| formula | symmetry | method | calculated density [g/cm³] | energy above the lowest-energy combination of other phases [meV per atom] | DOS(E_F) [per eV per atom] | experimental value |
|---|---|---|---|---|---|---|
| Co₂Ge (dicobalt germanide) | No. 62 | DFT (PBEsol) | 9.52 | 1 | 0.99 | Co2Ge (hexagonal, P63/mmc): density 8.91 g/cm³ |